Simulation summary

formula & symmetry & method & direction-averaged n(0) & Δn (n$_e$ − n$_o$) \\
\hline
ScAlO$_3$ & R32 & PBEsol & 2.036 & -0.065 \\
Ca3NF3 & Pm-3m & PBEsol & 1.854 & 0.000 \\